Computed values

Sn3VSe5Te3 (P3m1, #156) | HSE06 | density of states within about 0.4 eV of the Fermi level: 0.270 states/eV per atom | spin polarisation near the Fermi level: 13.05 % | largest spin moment on one atom: 2.002 μB
BaAu2GeS2Se2 (P21212) | LDA (remark: doubtful: it includes the strain energy of another functional's geometry) | formation energy: -0.70 eV/atom
FeGa4 (P4/mmm) | LDA | magnetic moment: 0.23 μB/atom
Gd2Ag2In (P4/mbm) | r2SCAN (remark: without LO-TO splitting) | highest zone-center phonon: 161 cm-1